Calculated properties

ZrNbN (P4/nmm) was studied in r2SCAN, where its net magnetic moment μ equals 0.00 μB/atom.

The (310) surface of TlTaO3F2 (Cc) was studied in r2SCAN, where its γ_surf equals 0.76 J/m2.

Within HSE06, PdSiSe (Pca21) is found to have a calculated direct gap Eg^dir of 0.93 eV.

Within r2SCAN+rVV10, the (001) surface of NaCdBSe3 (Cc) is found to have a γ_surf of 0.34 J/m2.

Within anisotropic Eliashberg theory in r2SCAN, Zr2Si (dizirconium silicide) (I4/mcm) is found to have an anisotropic Eliashberg Tc (r2SCAN, with any spin-orbit correction) of 0.0 K.

Ca2Mg2Cu6Zn9 (R-3m) was studied in r2SCAN, where its calculated density equals 6.22 g/cm³, its energy relative to competing phases equals 61 meV/atom, its energy of cohesion equals 2.49 eV/atom and its DOS at EF equals 0.33 per eV per atom.

The (100) surface of ordered Cd0.5Zn0.5P2 (Cc) was studied in r2SCAN (remark: may be polar), where its γ_surf equals 0.74 J/m2.

Within r2SCAN+rVV10, Ag3AuGa4Te8 (P-4) is found to have a bulk modulus B0 of 51 GPa.